We ran GW (G₀W₀@r²SCAN) on Hf3Pd4Sb4 in I-42m and found that its quasiparticle weight at the valence band maximum is 0.77 and its quasiparticle renormalization factor Z at the CBM is 0.77.
When CuMgInTe3 in Cm is calculated with GW (G₀W₀@r²SCAN), the quasiparticle weight at the valence band maximum is 0.72 and the quasiparticle renormalization factor Z at the CBM is 0.78.
When CaTiN2 in Pmmn is calculated with GW (G₀W₀@r²SCAN), the quasiparticle weight at the valence band maximum is 0.74 and the quasiparticle renormalization factor Z at the CBM is 0.75.
We ran GW (G₀W₀@r²SCAN) on SrO2 in Pnma and found that its quasiparticle weight at the valence band maximum is 0.78, its quasiparticle renormalization factor Z at the CBM is 0.82 and its bandgap calculated with spin–orbit coupling (SOC) is 5.61 eV.
When Cu2CdSnTe2S2 in Fmm2 is calculated with GW (G₀W₀@HSE06), the quasiparticle weight at the valence band maximum is 0.74 and the quasiparticle renormalization factor Z at the CBM is 0.77.
We ran GW (G₀W₀@HSE06) on Heusler Fe2VAl and found that its quasiparticle weight at the valence band maximum is 0.72 and its quasiparticle renormalization factor Z at the CBM is 0.73.